## MgSc4In3 (Pmma, no. 51), zirconium dopant on a scandium site (site 2 of 2), 1 in 16
DFT (r2SCAN) results
substitution energy: 0.37 eV

## Zr6Si2O15F (Cm, no. 8), far pair
PET-OMat-S+D3(BJ) (machine-learned potential) results
remark: doubtful: the cells may differ in a second way, such as a distortion that only some of them made, so their differences needn't come from the stated change
pair binding energy (negative = bound): 1.466 eV

## Cs2SnZn2Te4(010) surface (C2/m, no. 12), 4.5 Å film
N12-SX results
calculated direct band gap: 2.139 eV

## ordered Hf0.25Ti0.75Si (Pmc21, no. 26), neutral titanium vacancy (site 1 of 2), 32-atom cell, from the pure elements
PET-MAD-S 1.6 (machine-learned potential) results
formation enthalpy: 3.22 eV

## Cs2SeS2 (Cmc21, no. 36), neutral selenium vacancy, 40-atom cell, from the pure elements
hybrid DFT (HSE06) results
remark: doubtful: it includes the strain energy of another functional's geometry
formation enthalpy: 0.83 eV

## InGaTe3 (P21/c, no. 14)
MS1 results
calculated energy band gap: 0.94 eV

## InGa5Sb6 (R3), neutral Ga interstitial, 24-atom cell, from the pure elements
optB88-vdW results
remark: doubtful: it includes the strain energy of another functional's geometry
formation enthalpy: 1.51 eV

## SrMn2C2(100) surface (I4/mmm, no. 139), 5.3 Å film
DFT-PBEsol results
density of states within about 0.2 eV of the Fermi energy: 0.670 states/eV per atom
spin polarisation near the Fermi level: -46.82 %
maximum atom-resolved spin moment: 1.691 μ_B

## Fe4CoPt2Ni (P4mm)
DFT-PBEsol results
lowest Γ-point phonon frequency excluding acoustic modes (imaginary reported as negative): 63.45 1/cm

## MgCuSb (P63mc)
r2SCAN+SOC results
calculated energy band gap: 0.00 eV

## GeSi2 (P2/m), P substituting for Si (next to 2 Ge and 2 Si), 1 in 16
DFT (r2SCAN) results
calculated largest gap near EF: 0.597 eV
calculated gap between the highest occupied and lowest unoccupied levels: 0.000 eV

## AlB2-type ScZn2(11-20) surface, 8.6 Å film
r2SCAN+rVV10 results
E_vac − EF: 4.38 eV

## Sr3Mg2Au4Ga2 (P-3m1, no. 164)
r2SCAN+D3(BJ)+SOC results
density of states within about 0.4 eV of the Fermi energy: 0.485 states/eV per atom

## LaSb2(010) surface (P21/c, no. 14), 3.6 Å film
HISS results
calculated energy band gap: 0.00 eV
experiment: bulk LaSb2 (Cmce): band gap 0 eV (a metal, no gap)

## La2Ce4CoSn2 (Amm2, no. 38)
DFT-PBEsol results
calculated density: 8.008 g/cc
average nearest-neighbor distance: 2.987 angstrom
lattice parameter along the a axis: 3.566 angstrom
b-axis lattice constant: 15.19 angstrom
unit-cell parameter c: 8.687 angstrom
average distance from La to its 2 nearest neighbors: 2.916 angstrom

## B1 YS(001) surface, 13.6 Å film
r2SCAN+SOC results
remark: doubtful
E_vac − EF: 2.37 eV

## Mg5La6Ag (Cmmm, no. 65)
DFT (r2SCAN) results
heat of formation: -0.14 eV/atom

## Nb2Mo2S5Se3 (P1)
DFT (LDA) results
density of states within about 0.4 eV of the Fermi energy: 0.592 states/eV per atom

## CaCu3S3 (R-3), Sr substituting for Ca, 1 in 8
DFT (LDA) results
remark: doubtful: it includes the strain energy of another functional's geometry
substitution energy: 0.15 eV

## ordered WS1.5Te0.5 (C2/m, no. 12), 2D sheet, 1 layer
HISS results
remark: doubtful
directionally averaged hole effective mass (harmonic mean): 0.404 m₀

## LiNbO3-type ZnGeO3, copper dopant on a zinc site, 1 in 8
DFT-PBEsol results
calculated largest gap near EF: 0.585 eV
calculated gap between the highest occupied and lowest unoccupied levels: 0.000 eV

## V5Ru (Cmmm, no. 65)
DFT (LDA) results
density of states within about 0.4 eV of the Fermi energy: 1.045 states/eV per atom

## Ag9Cu3Sn4 (Pm, no. 6), germanium dopant on a tin site (site 4 of 4), 1 in 8
DFT-PBEsol results
substitution energy: 0.42 eV

## MgAlInSnO6 (R3, no. 146)
DFT-PBEsol results
bulk modulus B: 177 GPa